interstitial O atom at the 48.9° asymmetric Σ51 grain boundary (1 -4 0)/(-10 -2 7) of bcc Mo, site ranked 36 of 121 by stability with a machine-learned interatomic potential (1 = most stable), 0.81 solute atoms/nm² by PBEsol + Landauer transport (remark: the same calculation in r2SCAN missed its lab check on pure metals' clean boundaries) -> specific resistance added to the clean boundary's 0.041 fΩ m², specific resistance 1.02 fΩ m², mean electron reflection probability (incident from the (1 -4 0) grain) 57.2 %, mean electron reflection probability (incident from the (-10 -2 7) grain) 55.1 %, Landauer conductance per area 0.5492 ×10¹⁵ S/m²